DFT results

Na2PdAs2(1 0 0) slab (Cmcm), 12.0 Å thick film
functional: PBE
surface energy: 0.29 J/m²